{"compound": "vapor-phase ligand metathesis of TiF4 with Zn(C2H5)2 giving Ti(C2H5)F3 and Zn(C2H5)F", "method": "ωB97M-V//ωB97X-D3(BJ)", "remark": "not checked against measurements", "molar reaction enthalpy Δ_rH at T = 298 K [kJ mol⁻¹]": 61.0, "reaction Gibbs free energy (T = 100 °C, p = 1 bar) [kJ mol⁻¹]": 53.5, "reaction Gibbs free energy (T = 200 °C, p = 1 bar) [kJ mol⁻¹]": 51.3, "reaction Gibbs free energy (T = 300 °C, p = 1 bar) [kJ mol⁻¹]": 49.1, "reaction Gibbs free energy (T = 400 °C, p = 1 bar) [kJ mol⁻¹]": 46.9}
{"compound": "one added water molecule (whole or as two hydroxyls) in amorphous In-Zn oxide (In:Zn = 1:1)", "system": "at a site beside a void where it rests at charge 0 as two hydroxyls, with O bonded to Zn at 1.96 Å, In at 2.11 Å, and O bonded to In at 2.22 Å, In at 2.23 Å, In at 2.55 Å", "method": "DD-PBE0", "remark": "a learned potential made the glass; not checked against measurements, and a related check on crystals missed; one site in one model", "energy difference ΔE (two hydroxyls minus intact molecule) [eV]": -0.49}
{"compound": "amorphous In-Ga-Zn oxide (In:Ga:Zn = 1:3:2)", "system": "O atom (of those within 4 Å) whose 1s level changes most at interstitial H (charge -1)", "method": "r2SCAN ΔSCF", "remark": "not checked against measurements; a learned potential made the glass; without the cell's charged background, about 0.2 eV higher per unit of positive charge; some sites aren't minima in HSE06; some sites include a lasting rearrangement of the glass; most sites probably have a lower form", "mean shift in O 1s core-electron binding energy (ΔCEBE) across 20 sites, measured from the oxygen average in the defect-free film [eV]": -0.24, "ΔBE(O 1s) relative to the O mean in the defect-free film (min of 20 sites) [eV]": -1.07, "O 1s chemical shift with respect to the average O 1s binding energy in the defect-free film, highest of 20 sites [eV]": 0.32, "ΔE_B(O 1s) averaged over the 7 sites with a first coordination shell of 2 Ga and 1 Zn, measured from the mean O value in the film without defects [eV]": -0.02, "O 1s ⟨ΔE_b⟩ over the 4 sites with bonds to 1 In, 1 Ga and 1 Zn (zero at the mean O binding energy of the film without defects) [eV]": -0.58, "O 1s ⟨ΔE_b⟩ over the 3 sites with bonds to 1 In, 1 Ga and 2 Zn (zero at the mean O binding energy of the film without defects) [eV]": -0.41}
{"compound": "wurtzite AlN", "system": "C atom occupying an Al lattice site (CAl), charge +2, spin 1/2, about Cs symmetry, nucleus: N with 3 Al at 1.88 to 1.90 Å, with the most spin", "method": "r2SCAN on HSE06 geometries", "quadrupolar coupling constant C_Q for nitrogen-14 [MHz]": 5.67, "spin-up minus spin-down electron count in the atom's Voronoi cell [electrons]": 0.807}
{"compound": "InAs", "space_group": "F-43m, #216", "system": "As-site P at the (111) ISF, q = 0", "method": "HSE06 on r2SCAN geometries (VASP)", "remark": "not checked against measurements", "ΔE_seg (site adjacent to the fault plane, nearest position, negative = segregation favored) [eV]": -0.001, "segregation energy at the lowest-energy site near the fault (negative = bound) [eV]": -0.001}
{"compound": "Si4O5N2/Si(001) interface", "system": "Si dangling bond (backed by three Si, a centre of the Pb family) near the interface, 0.9 Å into the Si from interface 1, total charge 0, reaction: Si-H + H′2 → Si-H′ + HH′", "method": "DFT (r2SCAN)", "remark": "one path at one site in one model; the same calculation in HSE06 missed its lab check", "activation energy of the forward reaction [eV]": 2.04, "reverse reaction barrier [eV]": 1.94, "energy difference between final and initial states, E_f − E_i [eV]": 0.11}
{"compound": "third transition state in the aqueous cleavage of the Si-O bond of Si(OH)3-OHf(OH)3 (a cluster model of a silicate of Hf) by OH⁻", "system": "3 further explicit waters, etchant at 1 mol/L, associative path; at this point: Si-O breaks", "method": "B3LYP-D4/C-PCM", "r(Si–O_leaving) [Å]": 2.297, "absolute value of the imaginary frequency [cm⁻¹]": 174}
{"compound": "Ta(NMe2)5 adsorbed on Si(100)-(2×1), with one NH2 and one H on each dimer, and every NH2 on the same side of the row", "system": "associative (non-dissociative) adsorption at 0.85 nm⁻²", "method": "r2SCAN+rVV10", "surface distortion energy [eV]": 0.02, "E_def(adsorbate) [eV]": 0.02, "interaction energy (E_int) of the distorted fragments, adsorbate and surface [eV]": -0.69, "nonlocal vdW term of the adsorption energy [eV]": -0.56}
{"compound": "substitutional N at the O site in a-InGaZnO with In:Ga:Zn = 4:1:1", "system": "O position with first-shell Ga at 1.85, 1.87 Å and In at 2.13 Å in the undefected host, E_F at the CB minimum, (1/2)N2 and (1/2)O2 as energy references", "method": "DFT (r2SCAN)", "remark": "a learned potential made the glass; not checked against measurements, and a related check on crystals missed; a single hole may be bound too weakly; one site in one model", "formation energy at charge 0 [eV]": 4.49}
{"compound": "SiH3N(CH3)2 adsorbed on Si-terminated CoSi2(111)", "method": "r2SCAN+rVV10//rev-vdW-DF2", "remark": "the same calculation in rev-vdW-DF2 missed its lab check on binding energies", "Gibbs adsorption energy within the harmonic approximation at 200 °C and 10 Pa [eV]": 0.27, "Gibbs adsorption energy within the harmonic approximation at 300 °C and 10 Pa [eV]": 0.55, "Gibbs adsorption energy within the harmonic approximation at 400 °C and 10 Pa [eV]": 0.82}
{"compound": "bare Mo(110)", "system": "Ru atom (bonded to 4 C, and to 4 Mo of the surface) of intact adsorbed RuCp2, coverage 0.89 per nm²", "method": "r2SCAN ΔSCF on r2SCAN+rVV10 geometries", "remark": "not checked against measurements; partly dissociated, with a bond stretched by over 18%; less sure for a transition metal in a compound", "core-level Ru 3d5/2 binding-energy shift (relative to Ru bonded to 10 C in gaseous RuCp2, after adding the adsorbate-free surface's work function) [eV]": -1.64, "initial-state part of the Ru 3d5/2 shift (relative to Ru bonded to 10 C in gaseous RuCp2, after adding the adsorbate-free surface's work function) [eV]": 1.46, "final-state (screening) part of the Ru 3d5/2 shift (relative to Ru bonded to 10 C in gaseous RuCp2, after adding the adsorbate-free surface's work function) [eV]": -3.10}
{"compound": "GaN(0001) surface precovered with 3/4 ML OH and 1/4 ML H2O atop Ga, with 7.6 HCl per nm² then adsorbed", "system": "periodic surface cell, 1.05 nm² in area", "method": "r2SCAN+rVV10", "remark": "a rebuilt layer, which a real surface needn't reach; the polar slab has an unscreened field; the starting surface has a lower form", "mean Bader charge of added Cl bonded to 1 Ga [e]": -0.61, "mean Cl-Ga bond length for added chlorine bonded to 1 Ga [Å]": 2.169}